In-Ga-Zn oxide (amorphous, 2:1:2 metal atomic ratio), O atom (bonded to 2 In, 1 Ga and 1 Zn at 1.98 to 2.28 Å), no defects, quench #4 by DFT-r2SCAN (remark: such values missed their lab check; a learned potential made the glass) => C_Q(¹⁷O) 3.35 MHz, quadrupolar asymmetry parameter ηQ 0.51
HfO₂ in the tetragonal P42/nmc phase with 6.25% titanium substitution on the cation sublattice, εxx = εyy = +2% referred to the polar phase's (111) plane, this phase's own lowest-energy orientation, one SQS realization, Hf₃₀Ti₂O₆₄ by DFT (LDA) (remark: not checked against measurements; the tetragonal cell is distorted, and is tetragonal only on average) => direction-averaged optical permittivity 5.26
dissociative (e,2e) reaction of gas-phase RhF₃ leading to neutral RhF₂ and the F⁺ ion by CCSD(T)//ωB97X-D3(BJ) (remark: not checked against measurements) => thermodynamic threshold (T = 0 K) 19.84 eV
clean W(110), reaction [C4H3N]H* + Hf(NMe2)4 → [C4H3N]Hf(NMe2)3* + HNMe2 (Hf(NMe2)4 = tetrakis(dimethylamido)hafnium) at a full inhibitor layer of pyrrole (bound by pyrrole → C4H4N* + ½ H2; 4.7 per nm²), less one molecule per cell,, 1.48 nm² of surface per supercell by r2SCAN+rVV10 => smaller reactive H-N separation at the transition state 1.30 Å, max of the two reacting H-N distances at the TS 1.30 Å, smaller reactive Hf-N separation at the transition state 2.18 Å, max of the two reacting Hf-N distances at the TS 3.89 Å
fragmentation Ta(NH₃)F₅(a) → TaF₅(a) + NH₃(a) on (10-11)-oriented ε-TaN with nitrogen termination by harmonic transition-state theory on RPBE//rev-vdW-DF2 (remark: the barrier may be far too high, as the path may not begin at the reactant's lowest pose) => lg(k_fwd/s⁻¹) at 200 °C 2.3, lg(k_fwd/s⁻¹) at 300 °C 4.4, lg(k_fwd/s⁻¹) at 400 °C 5.8, 300 °C reverse rate constant per site at unit coverages, log10(k/s⁻¹) -0.9
CaPd5 (P6/mmm), r2SCAN structure by PBEsol + Boltzmann transport with a constant mean free path (remark: the same calculation in r2SCAN missed its lab check; the mean Hall coefficient's sign depends on the scattering that is assumed) => ordinary Hall coefficient R0 at 295 K in a weak field parallel to a (negative for electron-like carriers) -0.042 ×10⁻¹⁰ m³/C, ordinary Hall coefficient R0 in the low-field limit (T = 295 K, H ∥ c, negative for electrons) 0.927 ×10⁻¹⁰ m³/C, direction-averaged ordinary low-field Hall coefficient RH at 295 K (negative for electrons) 0.281 ×10⁻¹⁰ m³/C
gaseous NbOCl, name: chlorooxoniobium by ωB97M-V//ωB97X-D3(BJ) (remark: not checked against measurements) => vertical ionization energy 8.03 eV, adiabatic IE 7.90 eV, vertical electron affinity (VEA) 1.43 eV, EA (adiabatic) 1.63 eV, VDE (anion) 1.75 eV
AlN, substitutional platinum on the aluminum site, neutral defect with 3 unpaired electrons, concentration 1 × 10²⁰ cm⁻³ by HSE06 (partly with r2SCAN force constants) + T-matrix and Boltzmann transport (remark: the same calculation in r2SCAN missed its lab check; leaves out scattering by the defect's spin or reorientation) => mean inverse phonon lifetime at 2 THz from defect-induced force-constant changes alone 0.32 ns⁻¹, mean inverse phonon lifetime at 3 THz from defect-induced force-constant changes alone 2.1 ns⁻¹, mean inverse phonon lifetime at 4 THz from defect-induced force-constant changes alone 12 ns⁻¹, mean inverse phonon lifetime at 6 THz from defect-induced force-constant changes alone 190 ns⁻¹, mean inverse phonon lifetime at 8 THz from defect-induced force-constant changes alone 88 ns⁻¹, mean inverse phonon lifetime at 12 THz from defect-induced force-constant changes alone 76 ns⁻¹
gas-phase dissociative electron attachment e⁻ + AlMe2(GeH3) → AlMe(GeH3)⁻ + CH3 by CCSD(T)//ωB97X-D3(BJ) (remark: not checked against measurements) => thermodynamic threshold (T = 0 K) 1.92 eV
La- and Nb-codoped o-HfO₂ (Pca2₁), La at 6.25% and Nb at 6.25% of the cation sublattice, (001)-oriented film, ε = +2% (biaxial), one Hf₂₈La₂Nb₂O₆₄ special quasirandom structure, monodomain, x1 along the long cell axis, x3 along P referenced to fluorite by r2SCAN+rVV10 => clamped-ion e33 0.58 C m⁻², e33^int -2.96 C m⁻², clamped-ion elastic stiffness C33 424 GPa
GaN, substitutional nickel on the gallium site, charge -1, spin 1, about C1 symmetry, nucleus: N with 3 Ga at 1.90 to 1.92 Å and 1 Ni at 2.01 Å, 2.01 Å from the atom with the most spin, the lower in isotropic coupling's size of 2 such by DFT-HSE06 => p-projected spin magnetization within the atom's PAW sphere 0.034 electrons
zb-GaN:Mg,Nb with Mg on 4.17% and Nb on 2.08% of cation sites, unstressed, disorder represented by a single Ga₄₅Mg₂NbN₄₈ quasirandom cell by DFT-PBEsol (remark: not checked against measurements) => total energy difference with respect to the wurtzite phase 22.9 meV per formula unit